Simulation summary

LAK on r2SCAN geometries gives an H atom (of a hydroxyl; nearest O at 0.983 and 1.85 Å; its O has Zn at 1.98 Å (which has 4 O), Zn at 2.15 Å (5 O), In at 2.33 Å (6 O)) at interstitial H (charge +1; as a hydroxyl; nearest metals Zn at 2.4 Å, Zn at 2.4 Å, Zn at 2.5 Å, In at 2.8 Å and Ga at 2.8 Å) in amorphous 1:3:6 indium-gallium-zinc oxide (remark: such values missed their lab check, which had only other elements; a learned potential made the glass; includes a lasting rearrangement of the glass) a ²H quadrupolar coupling constant (C_Q) of 0.237 MHz and a ηQ of 0.05.

HSE06 on r2SCAN geometries gives an H atom (neighbours Zn at 1.75 Å (which has 3 O), Zn at 1.80 Å (3 O), In at 2.10 Å (5 O); nearest O at 2.67 and 2.69 Å) at an O vacancy holding two H (charge 0; as two H on metals; the missing O was bonded to 1 In and 3 Zn; nearest metals Zn at 1.9 Å, Zn at 2.0 Å, In at 2.1 Å, Zn at 2.7 Å and Zn at 2.9 Å) in amorphous In-Zn-O with In:Zn = 1:2 (remark: such values missed their lab check, which had only other elements; a learned potential made the glass) a ²H quadrupolar coupling constant (C_Q) of -0.038 MHz and a ηQ of 0.72.

LAK on r2SCAN geometries predicts that an H atom (of a hydroxyl; nearest O at 1.016 and 1.62 Å; its O has Zn at 2.09 Å (which has 4 O), In at 2.19 Å (5 O), In at 2.28 Å (5 O)) at interstitial H (charge -1; as a hydroxyl; nearest metals Zn at 2.5 Å, In at 2.7 Å, In at 2.9 Å, In at 2.9 Å and In at 3.1 Å) in amorphous In-Zn oxide (In:Zn = 5:1) (remark: such values missed their lab check, which had only other elements; a learned potential made the glass; it may ionize in a larger cell; metals trap two of the electrons, and in HSE06 such forms are almost never as stable as charge +1; includes a lasting rearrangement of the glass) has a ²H quadrupolar coupling constant (C_Q) of 0.163 MHz and a ηQ of 0.03.